1. wurtzite AlN (P6_3mc, #186), substitutional Na on the Al site, defect charge 0, total spin 1, approximate point group Cs: DD-PBE0 on HSE06 geometries total spin-up minus spin-down population of the Al atoms 0.00 electrons, total spin-up minus spin-down population of the N atoms 1.94 electrons, total spin-up minus spin-down population of the Na atoms 0.06 electrons